| Compound | Case | Theory | Remark | Br 3d5/2 BE (vs. E$_{F}$, one-point calibration to experiment) [eV] |
|---|---|---|---|---|
| Ru(0001), with a quarter layer of O in hcp hollows (2×2) | Br atom (bonded to Si) of intact adsorbed SiBr4, coverage 0.99 per nm² | RPBE ΔSCF on r2SCAN+rVV10 geometries | its lab check passed, but had no case like this; at best metastable, as a reacted form is lower | 69.37 |